Simulation summary

Cl migration along the Σ9 (221)[11̄0] symmetric tilt GB of bcc Mo was studied in PBEsol (remark: the same calculation in r2SCAN missed its lab check), where its migration energy of the Cl–vacancy pair on Mo sites along [11̄0] equals 1.87 eV, its migration energy of the Cl–vacancy pair on Mo sites along [114̄] equals 2.25 eV, its migration activation energy E_m of interstitial(cy) Cl parallel to [11̄0] equals 1.86 eV and its migration activation energy E_m of interstitial(cy) Cl parallel to [114̄] equals 2.06 eV.